bare Cu(111), surface Cu atom (bonded to 9 Cu, and to 2 O and Ru of the adsorbate; 0.2 Å below the adsorbate-free surface's top heavy atom) beside the adsorbed product of the step RuO4 → RuO3* + O*, coverage 1.14 per nm²; r2SCAN on r2SCAN+rVV10 geometries (remark: the product may have lower forms); Bader atomic charge q(Cu) in the electronic ground state 0.23 e; Bader charge on core-ionised Cu, counting the hole's positive charge 0.73 e